- ZnPSe₃ (R-3, No. 148): HSE06+D3 highest zone-centre vibration of the computed cell 506.9 cm⁻¹
- Zn₇S₆Te (Imm2, No. 44): HSE06 highest zone-centre vibration of the computed cell 334.3 cm⁻¹
- Ca₃In₆Bi₂Sb (C2/m, No. 12): r2SCAN (remark: doubtful: the k-mesh, or the interpolation on it, may be too coarse) highest zone-centre vibration of the computed cell 175.5 cm⁻¹
- AlGaCO (Pmm2): r2SCAN highest zone-centre vibration of the computed cell 817.8 cm⁻¹, energy of mixing from Al2CO and Ga2CO in the P-4m2 structure -12.97 meV/atom
- BeZnIBr₃ (P1, No. 1): r2SCAN+D3(BJ) highest zone-centre vibration of the computed cell 487.0 cm⁻¹, energy of mixing from BeZnI4 and BeZnBr4 in the I222 structure 3.565 meV/atom
- HfTiP (P4/nmm, No. 129): MACE-MPA-0 (machine-learned potential) highest zone-centre vibration of the computed cell 332.1 cm⁻¹
- β-Sb₂O₃: r2SCAN highest zone-centre vibration of the computed cell 715.1 cm⁻¹
- NiO (R-3m, No. 166), -2.25% uniaxial deformation along [11-20], cell otherwise fixed: rigid-ion Morse (force field) highest zone-centre vibration of the computed cell 744.3 cm⁻¹, energy relative to the unstrained cell 5.378 meV/atom, uniaxial stress, positive in tension -8.541 GPa
- In3GaN2Sb2 (Cm): PBEsol (remark: doubtful: differences from other cells or methods may come from unequal k-meshes, smearings or other settings) highest zone-centre vibration of the computed cell 512.1 cm⁻¹
- AuHSe (Aem2, No. 39): r2SCAN+D3(BJ) highest zone-centre vibration of the computed cell 2334 cm⁻¹
- MgAu₄Sn (F-43m, No. 216): SevenNet-0 (machine-learned potential) highest zone-centre vibration of the computed cell 201.8 cm⁻¹
- InScGaAl2N5 (Cm): HSE06 highest zone-centre vibration of the computed cell 748.1 cm⁻¹, energy of mixing from InGa2Al2N5 and InSc2Al2N5 in the Imm2 structure 12.19 meV/atom
- Ba2CuO3 (Immm): MACE-MPA-0 (machine-learned potential) highest zone-centre vibration of the computed cell 441.0 cm⁻¹
- MnO (F-43m): HSE06 highest zone-centre vibration of the computed cell 500.4 cm⁻¹, largest spin moment on one atom 4.314 μB [measured: MnO (Fm-3m): ordered moment = 4.79 μB (for Mn)]
- In5Sb3Te3 (Pmm2): r2SCAN highest zone-centre vibration of the computed cell 186.1 cm⁻¹
- Mg₄VPAs₆ (Cm, No. 8): r2SCAN highest zone-centre vibration of the computed cell 389.4 cm⁻¹, energy of mixing from Mg2PAs3 and Mg2VAs3 in the Cmc21 structure 2.102 meV/atom
- h-BN-type ZnO (P63/mmc): r2SCAN highest zone-centre vibration of the computed cell 540.1 cm⁻¹
- Cs₄BaSr₃As₂Sb₂ (Fmm2, No. 42): PBEsol highest zone-centre vibration of the computed cell 148.8 cm⁻¹, energy of mixing from Cs2Sr2AsSb and Cs2Ba2AsSb in the P4mm structure 3.201 meV/atom
- In₃B₂As₅ (Imm2, No. 44): PBEsol highest zone-centre vibration of the computed cell 591.7 cm⁻¹
- NiSn2Pb2 (Immm): PET-OMat-S (machine-learned potential) highest zone-centre vibration of the computed cell 191.7 cm⁻¹
- SeAsPO₆F₂ (P3, No. 143): HSE06+D3 highest zone-centre vibration of the computed cell 1034 cm⁻¹, energy of mixing from SeP2O6F2 and SeAs2O6F2 in the P-3 structure 1.601 meV/atom
- CsBa₂O₆I (R3, No. 146): r2SCAN highest zone-centre vibration of the computed cell 688.6 cm⁻¹
- NaN3 (C2/m): r2SCAN highest zone-centre vibration of the computed cell 2190 cm⁻¹
- Zr₂Ti₂PdPt₃Si₄ (Fmm2, No. 42): HSE06 highest zone-centre vibration of the computed cell 359.5 cm⁻¹, energy of mixing from ZrTiPt2Si2 and ZrTiPd2Si2 in the P-4m2 structure 0.462 meV/atom